{"compound": "Al3InAsSb3", "space_group": "R3m, No. 160", "method": "HSE03", "remark": "doubtful: it includes the strain energy of another functional's geometry", "energy relative to the composition-weighted average of In4AsSb3 and Al4AsSb3 in their P-43m forms [meV atom⁻¹]": 6.466}
{"compound": "AlIn3AsSb3", "space_group": "R3m", "method": "HSE03", "remark": "doubtful: it includes the strain energy of another functional's geometry", "energy relative to the composition-weighted average of In4AsSb3 and Al4AsSb3 in their P-43m forms [meV atom⁻¹]": 4.842}